r²SCAN ΔSCF on r²SCAN+rVV10 geometries run on clean AlN(101̄0), surface Al atom (bonded to 3 N, and to N of the adsorbate; level with the adsorbate-free surface's top heavy atom) beside reacted SiMe3(NHSiMe3) (split into C5H16NSi2 (on Al and N) and CH3 (on Al)), 0.59 nm⁻² coverage (remark: its lab check passed, but had no case like this; other products may be lower) finished: Al 2p3/2 BE shift from the substrate signal = 0.30 eV, Al 2p3/2 CLS in the initial-state approximation, relative to the substrate peak = 0.19 eV, final-state (screening) contribution to the Al 2p3/2 binding energy shift from the substrate line = 0.11 eV
PBEsol ΔSCF on r²SCAN+rVV10 geometries run on amorphous Al₂O₃ surface with F at an areal density of 7.2 atoms/nm², Al atom (bonded to O and 2 C, and to F of the surface) of intact adsorbed AlMe2(OiPr), 0.90 nm⁻² coverage (remark: its lab check passed, but had no case like this; one small patch, and a learned potential made the glass; the surface is metastable, as it has a lower form; a bond of the surface opens) finished: Al 2p3/2 BE shift from the substrate signal = -1.21 eV